Simulation summary

formula & space group & system & functional & remark & result \\
\hline
Sr6SiGeO2 & Imm2 & - & PBEsol & - & unit-cell parameter a 7.059 angstrom; lattice parameter b 10.00 angstrom; c lattice constant 7.099 angstrom; volumetric mass density 4.363 g/cc; nearest-neighbor distance averaged over all atoms 2.650 angstrom \\
Sc$_4$C$_3$N & Pm$\bar{3}$m, no. 221 & - & PBEsol & - & mean density of states in a window of roughly ±0.2 eV centred on E$_F$ 0.585 states/eV per atom \\
PbO & - & sheet, +0.75% biaxial strain in its plane & PBE & - & nearest-neighbor distance averaged over all atoms 2.359 angstrom; out-of-plane distance between the outermost atoms 2.373 angstrom; shortest Pb nearest-neighbour distance 2.359 angstrom; longest center-to-vertex distance in the Pb coordination polyhedron 2.359 angstrom \\
β-sodium thioantimonate & - & -2% axial strain in the [111] direction & PBEsol & without LO-TO splitting & highest optical phonon frequency at Γ 376 cm^-1 \\